Computed values

compound, symmetry, functional, result
orthorhombic In₂CoMg, Imm2, DFT-r2SCAN, ⟨V_Bader⟩(Mg) 8.3 Å³; ⟨V_Bader⟩(Co) 19.5 Å³; ⟨V_Bader⟩(In) 27.0 Å³
tetragonal Ga₂Ni₉Fe, P4/mmm, DFT-r2SCAN, resistivity–mean free path product along the worst axis 15.5 ×10⁻¹⁶ Ω m²; spin polarization P of the electric current 48 %